DFT results

At the r²SCAN+rVV10 on rescaled PBEsol geometries level, the step edge parallel to [001] between (110) terraces of RuAl (Pm-3m, cubic) (unreconstructed, one layer high, from the vicinal (210) surface with terraces 6.3 Å wide, lowest-energy edge termination in PBEsol at midway chemical potentials, whose least coordinated atom is Al with 8 neighbours, with 0.5 more Al atoms per period than the crystal and its terraces would have) (remark: such dipoles came out smaller than the few measured ones) shows a step-edge dipole p_step per unit cell along the step (positive if the work function drops) of 0.236 D.
According to ωB97M-V//r²SCAN+rVV10, adsorption structure of SiCl4 on bare, non-hydroxylated m-ZrO2(001) (coverage 0.93 per nm², reacted: split into SiCl3 (on O and Zr) and Cl (on Zr), 1 Si-Cl bond opened) (remark: not checked against measurements; the surface is metastable, as it has a lower form; other products may be lower) has a ΔE_ads, reactive, from the gas phase (exothermic < 0) of -3.66 eV.
At the r2SCAN level, phosphorus at the oxygen position (P_{O}) in InGaZnO4 (P2/m, monoclinic) (with its cations ordered, on the O site with 2 Ga + 2 Zn neighbours at a mean 2.03 Å, net spin 0 μB at charge +1 and 1 μB at charge 0, in a metastable form at charge +1) (remark: one charge is never the lowest (negative U); such energies were too low in their lab check) shows a Franck-Condon photoionization energy for electron release from charge 0 of 1.65 eV and a photon energy of vertical emission on hole capture at charge 0, if radiative of 0.15 eV.
At the r2SCAN level, TiSi2 (Fddd, orthorhombic) (C54 structure, axes b < a < c, in tension along [110], other stresses relaxed) shows an E_strain at tensile strain ε = 17.5% of 233.2 meV/atom.
According to PBEsol, random substitution of aluminum by scandium in Al3Sc (Pm-3m, cubic) (12.0 per 100 lattice sites, or 16% of the Al sites) has a minimum interatomic distance r_min for Sc-Sc pairs of 2.87 angstrom, a minimum interatomic distance r_min for Sc-Al pairs of 2.80 angstrom and a minimum interatomic distance r_min for Al-Al pairs of 2.78 angstrom.
At the RPBE//rev-vdW-DF2 level, the step CH3CH2OH* + Cl* → CH3CH2O* + HCl* on Rh(111) with a preadsorbed Cl coverage of 6.0 nm⁻² (1.01 nm² cell) shows a ΔE‡ from the separately adsorbed reactants of 1.73 eV, an activation energy of the reverse reaction from the separately adsorbed products of 0.55 eV and a ΔΔE_TS (covered − clean, each vs. gas phase) of 0.72 eV.
At the transition-state theory on r²SCAN+rVV10 level, the reaction Ru(tmm)(CO)3 → Ru(tmm)(CO)2* + CO (Ru(tmm)(CO)3 = tricarbonyl(trimethylenemethane)ruthenium) at a full inhibitor layer of butyltrihydroxysilane (bound by Si(nBu)(OH)3 → SiC4H11O3* + H*; 2.8 per nm²), less one molecule per cell, on methylated a-SiO2 (SiOCH model) with 2.8 Si-CH3 and 1.4 OH per nm² (1.45 nm² cell, gas at 10 Pa) (remark: not checked against measurements; from a constrained structure, not a true saddle; one patch of a glass that a learned potential made; the slab may have a lower form; with estimated vibrations) shows a log10 of the pre-exponential factor for the reaction from the adsorbed state in s⁻¹ at 250 °C of 13.1 and a log10 of the first-order rate constant for reaction of the adsorbed species, in s⁻¹, at 250 °C of -7.2.
According to HSE06, a missing silicon atom (v_{Si}) in HfSiO4 (I41/amd, tetragonal) (in its lowest form at each charge) (remark: the same atoms are lower as another defect; not checked against measurements) has a defect relaxation volume for q = 0 of 4.6 Å^3.
At the rev-vdW-DF2 level, the reaction Ti(N(CH3)2)2* + H* → Ti(N(CH3)2)* + HN(CH3)2* on Si-terminated TiSi(210) (axes b < c < a) (remark: this method puts whole depositions too far uphill) shows a reaction energy at infinite separation of the adsorbed species of 0.70 eV.
According to RPBE on rescaled r²SCAN geometries, cleavage through a sheet of Bi on Al sites in the (111) plane of Al (Fm-3m) (3.63 Bi per nm² or 1 per 4 primitive cells of the plane, neutral cell, cut between atomic planes 2.30 Å apart) (remark: the same calculation in r2SCAN missed its lab check; the guests' form in the crystal is probably only metastable) has a change in relaxed ideal work of fracture per Bi atom (energy at the new surface minus that in the bulk, negative if embrittling) of -1.99 eV and a relative change in relaxed W_sep vs. the pure crystal of -73.8 %.
At the transition-state theory on r²SCAN+rVV10 level, the reaction Ru(dmbd)(CO)2* + H2 → Ru(dmbd)(CO)2(H2) (which leaves the surface) on amorphous Si3N4 with 4.3 NH2 and 4.3 NH per nm², carrying the product of Ru(dmbd)(CO)3 → Ru(dmbd)(CO)2* + CO (1.16 nm² cell, gas at 10 Pa) (remark: not checked against measurements; its edge-sharing tetrahedra may be unusually reactive; one patch of a glass that a learned potential made; the slab has a lower form) shows a log10 of the net rate per site in s⁻¹ at 150 °C, for this reaction in the absence of competing ones of -7.3, a log10 of the net rate per site in s⁻¹ at 250 °C, for this reaction in the absence of competing ones of -4.9, a log10 of the net rate per site in s⁻¹ at 350 °C, for this reaction in the absence of competing ones of -3.3 and a log10 of the net rate per site in s⁻¹ at 450 °C, for this reaction in the absence of competing ones of -2.1.
At the ωB97M-V//ωB97X-D3(BJ) level, gaseous SiMe2(nPr) (name: dimethyl(propyl)silicon) shows an energy of the optimised cation relative to the vertically ionised molecule of -1.08 eV and a ΔE_relax (anion, neutral geometry → anion geometry) of -0.65 eV.